Simulation summary

At the TM level, the (100) CrB-type tungsten monoboride surface (9.5 Å thin film) shows a workfunction of 4.82 eV.
At the DFT-LDA level, the (112̄0) PtPd surface [P6̄m2, hexagonal] (4.1 Å thin film) shows a workfunction of 5.24 eV.
At the DFT-LDA level, the (101̄0) Zr₃PtPd₂Zn₃ surface [P6̄2m, hexagonal] (6.2 Å thin film) shows a workfunction of 3.52 eV.
According to LDA+SOC, a (110)-oriented slab of Ti₂MoAl (thickness ~14 Å, Nb replacing the outermost Ti atoms) has a workfunction of 5.01 eV.
At the r²SCAN+SOC level, the (112̄0) Hf₂ZrNbN₄ surface [P6̄m2, hexagonal] (4.6 Å thin film) shows a workfunction of 3.87 eV.
At the DFT (PBEsol) level, a (001)-oriented slab of CrIr₂ (thickness ≈ 8 Å, indexed as {0001} in the underlying hexagonal cell, Pd substituted for the outermost Ir) shows a workfunction of 5.01 eV.
According to r2SCAN meta-GGA, a (111) film of Pd2Ni6N (about 8 Å thick (on the ordered crystal's own axes), with Co for the outermost Ni) has a workfunction of 4.93 eV.
According to r2SCAN meta-GGA, the (110) HfFeIrGa surface [F4̄3m, cubic] (4.3 Å thin film) has a workfunction of 4.18 eV.
According to HSEsol, the (112̄0) Sc₂ZrN₂ surface [R3̄m, rhombohedral] (11.2 Å thin film) has a workfunction of 3.09 eV.
At the DFT (PBEsol) level, a (110) film of FeIr4Zn (about 8 Å thick, with Co for the outermost Fe) shows a workfunction of 5.31 eV.
At the DFT (PBEsol) level, the (001) Nb₅Ru₆Pd surface [Immm, orthorhombic] (6.4 Å thin film) shows a workfunction of 4.77 eV.
At the HSEsol level, the (101̄0) Y₂ZrIr₃ surface [P6₃/mmc, hexagonal] (4.9 Å thin film) shows a workfunction of 3.23 eV.
At the SG4 level, the (100) Ca₂Sc₂Sb₂P surface [I4/mmm, tetragonal] (4.8 Å thin film) shows a workfunction of 2.85 eV.
According to HSE06 hybrid DFT, the (110) Sc₃TiIr₄ surface [P4/mmm, tetragonal] (6.6 Å thin film) has a workfunction of 4.29 eV.
According to DFT (PBEsol), the (010) NbW₃Mo₈ surface [Cmmm, orthorhombic] (9.4 Å thin film) has a workfunction of 4.21 eV.
At the HSE06 hybrid DFT level, the (0001) Cu₃In₂ surface [P3̄m1, trigonal] (10.8 Å thin film) shows a workfunction of 4.03 eV.